Computed values

crystal, case, method, remark, activation energy for migration across [01-1] [eV]
Si adatom on Mo/Si-terminated A15 Mo3Si(211), "bulk-terminated, minimum-surface-energy termination", PBEsol, the same calculation in r2SCAN missed its lab check on pure metals' adatoms; this ideal face wouldn't be stable in equilibrium, 1.02